DFT results

- monoclinic ordered Sn$_{1.5}$Si$_{1.5}$N$_4$ in C2, monoclinic, uniaxially strained by +1.5% along [001], zero transverse strain: r2SCAN (remark: doubtful) hole eff. mass (directional harmonic avg.) 1.585 m_0
- rhombohedral BaAl$_2$HfO$_6$ in R$\bar{3}$, rhombohedral: mBEEF (remark: doubtful) hole eff. mass (directional harmonic avg.) 2.074 m_0
- monoclinic ordered Cs$_{0.5}$Rb$_{0.5}$NaCdO$_2$ in C2, monoclinic, biaxially strained by +2.4% in the (001) plane: PBEsol hole eff. mass (directional harmonic avg.) 1.187 m_0, strain energy 4.556 meV atom⁻¹, average in-plane stress (tensile positive) 1.709 GPa
- monoclinic Sr$_6$AsP$_2$At$_3$ in C2/m, monoclinic, [100] axis strained uniaxially by -1%: PBEsol (remark: doubtful) hole eff. mass (directional harmonic avg.) 0.594 m_0
- InB4PSb4 in I-4: PBEsol+D3 hole eff. mass (directional harmonic avg.) 0.235 m_0
- N in C2/m: HLE16 (remark: doubtful) hole eff. mass (directional harmonic avg.) 8.114 m_0
- CsRb3P2Br10 in Pmm2, at 1.5 GPa: r2SCAN+D3(BJ) hole eff. mass (directional harmonic avg.) 1.418 m_0
- hexagonal BaHSI in P6$_3$mc, hexagonal: LDA (remark: doubtful) hole eff. mass (directional harmonic avg.) 2.479 m_0